Simulation summary

We ran HSE06 on calcium dioxide (No. 63) (remark: doubtful: it includes the strain energy of another functional's geometry) and found that its relative total energy (Immm phase taken as zero) is 42.16 meV per atom.
When intermetallic Ti₃Ru (No. 123) is calculated with HSE06 (remark: doubtful: it includes the strain energy of another functional's geometry), the relative total energy (Immm phase taken as zero) is 48.05 meV per atom.